ωB97M-V//ωB97X-D3(BJ) gives the formation of NiH(CH₃O)(CO)₃ from Ni(CO)₃ and CH₃OH by gas-phase oxidative addition (remark: this method missed its lab check on activation energies; a far lower saddle may exist) a ΔH‡ (298 K, singlet path, vs. separated reactants) of 171.2 kJ mol⁻¹.

r2SCAN predicts that the Σ99 (771)[1-10] symmetric tilt grain boundary in fcc Rh (remark: a lower structure may exist) has a minimum Rh-Rh distance of 2.44 Å.

HSE06 on r2SCAN geometries gives the C vacancy at the Si core of the basal 90° Shockley partial in SiC in P63mc (4H polytype, Burgers vector 1/3⟨1-100⟩, line along ⟨11-20⟩, glide plane (0001), core structure: glide set, with the double-period reconstruction, one defect per 12.3 Å of line) (remark: not checked against measurements) a thermodynamically stable defect charge state at the core, midgap Fermi level of 0.00 e, a thermodynamically stable defect charge state in bulk, midgap Fermi level of 2 e, a +2/+1 charge-state transition energy at the dislocation core, referenced to the bulk valence band edge of 1.07 eV, a +1/0 charge-state transition energy at the dislocation core, referenced to the bulk valence band edge of 1.18 eV, a 0/-1 charge-state transition energy at the dislocation core, referenced to the bulk valence band edge of 2.33 eV and a -1/-2 charge-state transition energy at the dislocation core, referenced to the bulk valence band edge of 2.69 eV.

rev-vdW-DF2 predicts that the band of the bend of OH bonded to two Zr (the higher in wavenumber of 2 such; 5 modes per cell) at the reacting site before the step O-H* + HfCl4 → O-HfCl3* + HCl on hydroxylated monoclinic ZrO2(-111), with 4.5 bridging OH per nm² (1.3 nm² cell) (remark: such values missed their lab check in r2SCAN+rVV10) has an intensity-weighted band centre (harmonic) of 759 cm⁻¹.

BEEF-vdW on rescaled rev-vdW-DF2 geometries predicts that Ni/Si-terminated NiSi(010) with one Si atom 3.3 Å below the surface replaced by P (axes b < a < c) (remark: the same calculation in rev-vdW-DF2 missed its lab check on pure metals) has a substitutional impurity formation energy (μ_P set by gaseous PH₃ minus 3/2 H₂, μ_Si by bulk solid Si) of 0.01 eV and an energy of the impurity at this site relative to the same kind of site 5.0 Å deep (negative means more stable here) of 0.03 eV.

r2SCAN gives the Σ3 (111)[1-10] symmetric tilt grain boundary in CsCl-type NiAl (remark: not checked against measurements) an interfacial energy of the grain boundary of 0.834 J m-2 and an excess volume per unit area of 0.34 Å.

transition-state theory on optB88-vdW//r2SCAN+rVV10 (no better than guessing on published processes) predicts that the initial uptake of tricarbonyl(2,3-dimethylbutadiene)ruthenium with no inhibitor on bare Ru(0001) against ZrO₂(1̄11) (monoclinic, hydroxylated, 4.5 bridging OH per nm²) (precursor at 10 Pa) (remark: r2SCAN+rVV10 missed its lab check on sticking probabilities; first steps on ideal surfaces, not a film's selectivity; the limits are for a further step that takes 1 s or no time; this approach missed its lab check on selectivity; uptake on Ru(0001) may be too high) has a log10 uptake-rate ratio, Ru(0001) over ZrO₂, at 150 °C (lower bound) of 8.0, a log10 uptake-rate ratio, Ru(0001) over ZrO₂, at 250 °C (lower bound) of 7.9, a log10 uptake-rate ratio, Ru(0001) over ZrO₂, at 350 °C (lower bound) of 7.7, a log10(uptake rate on Ru(0001) / uptake rate on ZrO₂) at 150 °C, upper limit of 11.6, a log10(uptake rate on Ru(0001) / uptake rate on ZrO₂) at 250 °C, upper limit of 10.5 and a log10(uptake rate on Ru(0001) / uptake rate on ZrO₂) at 350 °C, upper limit of 9.8.

rev-vdW-DF2//r2SCAN+rVV10 gives tetrakis(dimethylamido)hafnium adsorbed on a full inhibitor layer of butyltrihydroxysilane (bound by Si(nBu)(OH)3 + H* → SiC4H11O2* + H2O; 2.8 per nm²), less one molecule per cell, on amorphous SiO₂ with 4.1 OH per 100 Å² of surface (1.45 nm² cell) (remark: not checked against measurements; a better pose may have been missed; one patch of a glass that a learned potential made; the slab has a lower form) a molecular adsorption energy, E(surface + molecule) − E(surface) − E(molecule) of -0.93 eV.

scalar-relativistic LDA predicts that an isolated system of one neutral barium atom and one neutral gold atom (lowest electronic state found, relative to the separate atoms) (remark: not checked against measurements) has an E_int at R = 0.4 Å of 9177.0 eV, an E_int at R = 0.45 Å of 6422.5 eV, an E_int at R = 0.5 Å of 4648.5 eV, an E_int at R = 0.6 Å of 2580.4 eV, an E_int at R = 0.7 Å of 1485.4 eV and an E_int at R = 0.8 Å of 896.8 eV.

r2SCAN predicts that In-substituted Si₃Ge (P-4m2, 6.25% of Ge atoms replaced, dopant density 7.5×10²⁰ cm⁻³) (ordered alloy, periodic array of neutral dopants, at the undoped r2SCAN lattice, no spin-orbit coupling) (remark: not checked against measurements) has a relative band velocity at EF (doped/undoped, with the dopant-array band-folding correction) of 0.97, an unfolded-band spectral weight at kF of 80 %, an indium admixture in the band at the Fermi energy of 8.1 % and a contribution of the replaced host atom to the band at the Fermi surface before doping of 2.1 %.

r2SCAN+rVV10 gives non-polar orthorhombic (Pbcn) HfO2 with Ba on 3.12% of the cation sites and compensating vacancies on 1.56% of the O sites (clamped to the polar phase's (001) plane at -2% biaxial strain, in its own lowest orientation, one quasi-random Hf31BaO63 cell) a volume per cation of 36.22 Å^3 and a mean biaxial stress (tension positive) of -2.8 GPa.

r2SCAN with semicore states predicts that a Zn atom (bonded to 4 O at 1.88 to 2.06 Å) in a-InGaZnO₄ (cooling rate 3 K/ps) (defect-free, quenched sample 7) (remark: such values missed their lab check; a learned potential made the glass) has a ⁶⁷Zn quadrupole coupling constant (C_Q) of 25.4 MHz.